Simulation summary

Calculations on chalcopyrite CaGeN₂ (001) deposited on tetragonal InGaP₂ (001) [zincblende (100)] with r2SCAN+rVV10 yield a shortest distance across of 2.18 Å. Calculations on Nb on W's site in CaWO4 (I41/a) (in the growth that favours it most) with r2SCAN with HSE06 band edges (remark: further charges may be stable) yield a formation energy with Fermi level in mid gap of 0.32 eV. With DFT (r2SCAN), we obtain for FeLa₄Mg₃ (P4/mmm) a resistivity times mean free path along worst axis of 51.2 ×10⁻¹⁶ Ω m². Calculations on La2PdPtAu (P21/m) with DFT (r2SCAN) yield a field gradient Vzz (Pt) of 33.8 ×10²¹ V/m² and a field gradient's asymmetry (Pt) of 0.63. With r2SCAN with HSE06 band edges, we obtain for W_La in hexagonal lanthanum sesquioxide (P3̄m1) (remark: further charges may be stable) an emission width at 300 K (hole capture at charge +2) of 0.67 eV. With DFT (r2SCAN), we obtain for PtSc₂Si₃ (Fmmm) a lowest plasmon of 15.36 eV and a width of hyperbolic range of 0.00 eV. Calculations on aluminum orthoarsenate (I4̄) (300 K) with DFT (r2SCAN) yield a lattice thermal conductivity of 14 W/(m K), an isotopically pure lattice thermal conductivity of 14 W/(m K), a lattice thermal conductivity in 100 nm grains of 10 W/(m K), a lattice thermal diffusivity of 8.3 mm²/s and a heat capacity weighted anharmonic linewidth percent of frequency of 1.5. Calculations on Ho2BiO2 (I4/mmm) with DFT (r2SCAN) yield a daylight through a 10 nm film of 82 %. Calculations on Co₂Ni₈Pd (C2/m) with r2SCAN + SOC yield a magnetic anisotropy constant of 0.30 MJ/m³, a magnetic anisotropy energy of 0.023 meV per magnetic atom, a magnetic anisotropy field of 0.78 T, a magnetic hardness parameter of 0.64 and a bound on the energy product of 183 kJ/m³. With r2SCAN with HSE06 band edges, we obtain for Eu on Zn's site in Zn2As2O7 (C2/c) (site 8f at 0.16 0.32 0.17, in the growth that favours it most) a formation energy with Fermi level in mid gap of 0.77 eV. Calculations on monoclinic BiVO₄ (010) on top of rhombohedral ZnPdF₆ (011̄2) with r2SCAN+rVV10 with HSE06 band edges (remark: this method missed its lab check) yield a conduction offset (film less substrate) of 0.82 eV. Calculations on CdAlSbSe (R3m) with r2SCAN+rVV10 yield a rms displacement at 298 K (Cd, c) of 0.128 Å, a rms displacement at 298 K (Cd, perpendicular to c) of 0.143 Å, a rms displacement at 298 K (Al, c) of 0.118 Å, a rms displacement at 298 K (Al, perpendicular to c) of 0.113 Å, a rms displacement at 298 K (Sb, c) of 0.115 Å and a rms displacement at 298 K (Sb, perpendicular to c) of 0.109 Å.